Calculated properties

[GGA-PBE] Pr2CoZrO6 (Fm-3m): E_form = -2.7 eV/atom
[MACE-MPA-0 (machine-learned potential)] MoAg (R-3m): E_form = 0.5 eV/atom
[DFT-LDA] zinc-blende GaN (F-43m): E_form = -1.0 eV/atom [experiment: GaN (P63mc): formation enthalpy -37.7 kcal/mol (standard heat of formation extracted from N2 equilibrium pressure curve, equilibrium N2 pressure)]
[r²SCAN] La2ScTiO6 (I4/m) (remark: doubtful: it includes the strain energy of another functional's geometry): E_form = -3.6 eV/atom
[PBE+U] FeTi2As2O10 (P2_1/c): E_form = -2.4 eV/atom
[GGA-PBE] GeSn5N8 (Pm): E_form = 0.3 eV/atom
[r²SCAN+rVV10] Hg5Se4Te (I-4m2): E_form = -0.2 eV/atom
[DFT-LDA] zavaritskite (BiOF): E_form = -1.9 eV/atom